Simulation summary

La8Ga2Ge [C2/m] by DFT (r2SCAN) → elastic constant (C46) 0.7 GPa
YSiBO5 [P3121] by DFT (r2SCAN) → volume 10 Å³ per atom